DFT results

Task: estimate the r²SCAN result for orthorhombic ordered Mg0.75Cd0.25O (Cmmm, no. 65).
Answer: 1D u_rms(Mg) at 298 K 0.071 Å, 1D u_rms(Cd) at 298 K 0.063 Å and 1D u_rms(O) at 298 K 0.071 Å

Q: What does r2SCAN+rVV10 give for Ba2Cu2HfSe5 (C2/m)?
A: The volume per atom is 24.6 Å³/atom.

Q: What does r²SCAN give for hexagonal Y3NiAlS7 (P63, no. 173) (600 K)?
A: The κL ∥ a (within one 100 nm grain) is 0.84 W/m·K, the lattice thermal conductivity κL of an individual 100 nm crystallite along the b axis is 0.84 W/m·K and the intragrain lattice thermal conductivity along c for a grain size of 100 nm is 1.3 W/m·K.

Task: estimate the r²SCAN result for tetragonal Ag2BeGeS4 (I-4, no. 82).
Answer: hole polaron binding energy (Fröhlich model) 35 meV and Fröhlich binding energy for electrons 17 meV

Q: What does r²SCAN give for beta-gallium nitride (remark: signs depend on the cell's orientation)?
A: The d14 coefficient for second-harmonic generation is 5.09 pm/V.

Q: What does r2SCAN and r2SCAN+rVV10 give for orthorhombic BaSrMgSb2 (Cmc21, no. 36) (remark: signs depend on the cell's orientation)?
A: The lattice-mediated part of the Pockels coefficient r33 is 1.22 pm/V, the lattice-mediated part of the Pockels coefficient r23 is -1.35 pm/V, the lattice-mediated part of the Pockels coefficient r42 is -0.79 pm/V, the lattice-mediated part of the Pockels coefficient r13 is -1.24 pm/V and the lattice-mediated part of the Pockels coefficient r51 is -0.15 pm/V.

Task: estimate the r2SCAN + SOC result for holes in the valence band of monoclinic BiGa2BO6 (C2/c, no. 15).
Answer: peak relaxation-time-normalized power factor at 300 K 9.6 ×10¹⁰ W/(m K² s), peak relaxation-time-normalized power factor at 600 K 16 ×10¹⁰ W/(m K² s) and peak relaxation-time-normalized power factor at 900 K 18 ×10¹⁰ W/(m K² s)

Q: What does HSE06 + SOC give for Zr2RuPdSb2 (I-42d)?
A: The intrinsic a-axis conductivity per unit relaxation time (σa/τ) at T = 600 K is 0.00012 ×10¹⁸ per Ω m s, the intrinsic a-axis conductivity per unit relaxation time (σa/τ) at T = 900 K is 0.010 ×10¹⁸ per Ω m s, the relaxation-time-normalized electrical conductivity of the undoped crystal parallel to the c axis at 600 K is 9.2e-05 ×10¹⁸ per Ω m s and the relaxation-time-normalized electrical conductivity of the undoped crystal parallel to the c axis at 900 K is 0.0070 ×10¹⁸ per Ω m s.

Task: estimate the r2SCAN+rVV10 result for tetragonal RbAl(NH2)4 (P4/n, no. 85).
Answer: mean vibrational wavenumber of the Rb sublattice 68 1/cm, mean vibrational wavenumber of the Al sublattice 427 1/cm, mean vibrational wavenumber of the N sublattice 487 1/cm and mean vibrational wavenumber of the H sublattice 1636 1/cm

Q: What does r2SCAN + SOC give for holes in the valence band of tetragonal Cd2OTe (I-42d, no. 122) (remark: The undoped crystal's own electrons and holes change the coefficient by 10 μV/K or more up to 10²⁰ per cm³ at 300 K, up to 10²⁰ at 600 K and up to 10²¹ at 900 K, and the second set's often at heavier doping and lower temperature too. Those values, of which some even have their sign reversed, hang on the gap, and on giving electrons and holes the same relaxation time. r2SCAN usually makes a gap too narrow. HSE06 gives these bands a gap of 0.41 eV)?
A: The thermoelectric power (TEP) at 900 K with doping of 1e+18 per cubic centimetre is -69 uV/K, the thermoelectric power (TEP) at 900 K with doping of 1e+19 per cubic centimetre is -59 uV/K, the thermoelectric power (TEP) at 900 K with doping of 1e+20 per cubic centimetre is 75 uV/K and the thermoelectric power (TEP) at 900 K with doping of 1e+21 per cubic centimetre is 169 uV/K.

Q: What does r²SCAN give for tetragonal lanthanum aluminate (LaAlO3) (I4/mcm, no. 140) (remark: has imaginary modes; without LO-TO splitting)?
A: The highest-frequency Γ mode without LO–TO splitting is 769 1/cm.

Task: estimate the r2SCAN+rVV10 result for triclinic C12H24Cl2CuMn2N4O8 (P-1, no. 2) (remark: without LO-TO splitting).
Answer: highest-frequency Γ mode without LO–TO splitting 3423 1/cm

Task: estimate the r2SCAN+U result for ZnNiSnO4 (Imma) (at 300 K).
Answer: κL ∥ a (within one 100 nm grain) 8.2 W/m·K, lattice thermal conductivity κL of an individual 100 nm crystallite along the b axis 12 W/m·K and intragrain lattice thermal conductivity along c for a grain size of 100 nm 8.5 W/m·K

Task: estimate the HSE06 + SOC result for orthorhombic LaAsTe (Pnma, no. 62).
Answer: relaxation-time-normalized electrical conductivity of the undoped crystal parallel to the c axis at 300 K 0.00081 ×10¹⁸ per Ω m s, relaxation-time-normalized electrical conductivity of the undoped crystal parallel to the c axis at 600 K 0.089 ×10¹⁸ per Ω m s and relaxation-time-normalized electrical conductivity of the undoped crystal parallel to the c axis at 900 K 0.52 ×10¹⁸ per Ω m s

Q: What does r²SCAN give for tetragonal copper tungsten selenide (Cu2WSe4) (P-42m, no. 111)?
A: The ordinary refractive index is 2.706 and the refractive index for polarisation parallel to the c-axis is 2.295.

Task: estimate the r²SCAN result for C40 niobium disilicide (P6222, no. 180).
Answer: Drude plasma frequency in the a direction 3.1 eV and c-axis plasma frequency 4.0 eV
Experiment gives NbSi2 (P6222) a plasma energy of 2 eV (in the basal plane, optical) and a plasma energy of 2.3 eV (along c, optical).